DFT results

With LAK on r²SCAN geometries, we obtain for a Zn atom (bonded to 4 O at 1.92 to 2.00 Å) in non-crystalline InGaZnO4 (defect-free, quenched sample 1) (remark: such values missed their lab check; a learned potential made the glass) a ⁶⁷Zn quadrupole coupling C_Q (eQV_zz/h) of 30.5 MHz.
Calculations on one As atom filling a single Si vacancy in the top atomic layer of the Si-terminated (011) facet of IrSi (axes b < a < c) with r²SCAN+rVV10 on rescaled rev-vdW-DF2 geometries (remark: the same calculation in rev-vdW-DF2 missed its lab check on pure metals) yield a ΔE_sub (As from AsH3(g) − 3/2 H2(g), Si to Si(s)) of -0.63 eV.
Calculations on a Ga atom (in CH3Ga; bonded to C, and to 4 Mo of the surface) of reacted GaMe3 (split into CH3Ga (on Mo) and 2 × CH3 (on Mo)) on clean Mo(110) surface (coverage 0.89 per nm²) with PBEsol ΔSCF on r²SCAN+rVV10 geometries (remark: not checked against measurements; other products may be lower) yield a core-level Ga 2p3/2 binding-energy shift (relative to Ga bonded to 3 C in gaseous GaMe3, after adding the adsorbate-free surface's work function) of -2.48 eV.
With RPBE on rescaled rev-vdW-DF2 geometries, we obtain for the surface-bound C atom on the Si-terminated PtSi(011) slab (axes b < a < c, 1.3 C atoms/nm², most stable site) (remark: the same calculation in rev-vdW-DF2 missed its lab check on pure metals) a chemisorption energy of C for μ_C = E(CH4) − 2 E(H2) (gas-phase references, negative if exothermic) of 3.58 eV.
Calculations on the Hf adatom on Si-terminated C49 HfSi2(021) (ideal cut) with RPBE + transition-state theory with r²SCAN vibrations (remark: the same calculation in r2SCAN missed its lab check on pure metals' adatoms; a lower path may exist; another, rearranged cut of this plane is lower; this ideal face wouldn't be stable in equilibrium) yield a log10 of the defect diffusion coefficient along [100] in cm²/s at 300 °C of -13.6, a base-10 logarithm of the surface mass-transport coefficient δD in cm³ s⁻¹ in the [100] direction at 100 °C, stoichiometric material of -52.5, a base-10 logarithm of the surface mass-transport coefficient δD in cm³ s⁻¹ in the [100] direction at 300 °C, stoichiometric material of -37.5 and a base-10 logarithm of the surface mass-transport coefficient δD in cm³ s⁻¹ in the [100] direction at 400 °C, stoichiometric material of -33.4.
With r²SCAN-D4/SMD//B3LYP-D4, we obtain for Si–O bond cleavage in Si(OH)3-OGe(OH)3 (a cluster model of SiGe oxide) by aqueous OH⁻ (3 further explicit waters, etchant at 1 mol/L, associative path) (remark: this method missed its lab check) a ΔG‡ at 25 °C (maximum rise in G from the reactants or any prior minimum) of 49.0 kJ mol⁻¹ and a log10 of the Eyring rate constant per bond (s⁻¹) at 25 °C and 1 M etchant of 4.2.
Calculations on 1,3-dimethylimidazol-2-ylidene adsorbed on bare θ-TaN(0001), ending in Ta (coverage 1.12 per nm², intact) with vdW-DF2 (remark: the surface is metastable, as it has a lower form) yield a d_min(N_ads-Ta_surf) of 2.14 Å.
With PBE0-D3(BJ), we obtain for gaseous Sc(nacnac)3 (nacnac: N,N'-dimethyl-2,4-pentanediiminato) a d_min(Sc-N), central atom to ligand of 2.189 Å, a longest Sc-N bond length, centre to ligand of 2.237 Å, a q_IAO of the central Sc of 1.37 e and a net atomic charge of the central scandium atom by Bader partitioning of 2.10 e.
With ωB97M-V/SMD//B3LYP-D4, we obtain for the sixth transition state in the aqueous cleavage of the Ge-O bond of Ge(OH)F2-OGe(OH)3 (a cluster model of GeO2) by OH⁻ (3 further explicit waters, etchant at 1 mol/L, associative path; at this point: Ge-O breaks) a Wiberg bond index of the Ge–O bond to the leaving group of 0.07, an intrinsic atomic orbital partial charge on the central germanium atom of 1.78 e and a partial charge on the leaving oxygen from intrinsic atomic orbital analysis of -0.86 e.
With ωB97M-V//r²SCAN+rVV10, we obtain for bis(ethylcyclopentadienyl)ruthenium adsorbed on SiC (4H polytype, (0001) surface, one OH bound to each top Si) (0.98 nm² cell) (remark: not checked against measurements; on the hexagonally stacked one of this polytype's two terraces) a non-dissociative adsorption energy (negative if bound) of -0.89 eV.
With r²SCAN, we obtain for an O atom (bonded to 1 In and 2 Ga; 3.68 Å from the defect) at interstitial H (charge -1; as a hydroxyl; nearest metals In at 2.6 Å, In at 2.8 Å, Ga at 2.9 Å, Ga at 3.0 Å and Ga at 3.4 Å) in a-In-Ga-O (cation ratio In:Ga = 1:2) (remark: such values missed their lab check; a learned potential made the glass; metals trap two of the electrons, and in HSE06 such forms are almost never as stable as charge +1) a ¹⁷O QCC (C_Q) of 4.57 MHz and an electric-field-gradient (EFG) asymmetry η of 0.46.
Calculations on CCHCHCHCHCC adsorbed on Ru(10-15) with r²SCAN+rVV10//rev-vdW-DF2 (remark: the same calculation in rev-vdW-DF2 missed its lab check) yield a ΔEf [CH4(g)/H2(g) reference] of 6.61 eV.